Calculations on HfZrN₂ (No. 12) with PBEsol+SOC yield a density of states within about 0.4 eV of the Fermi energy of 0.305 states/eV per atom. Calculations on WTeO₆ (No. 155) (2 + 2 superlattice) with PBEsol yield a ΔHf of -1.53 eV per atom. Calculations on a sheet of NbS2 with PBE+D3(BJ) yield a cell parameter a of 3.311 angstrom, an avg. NN distance rNN of 2.472 angstrom and a separation of the outermost nuclei along the surface normal of 3.134 angstrom. Calculations on a 2D sheet of ZrS₂ (two layers, turned 180°, S over S) with rev-vdW-DF2 yield a conduction band minimum below the vacuum level of 5.62 eV.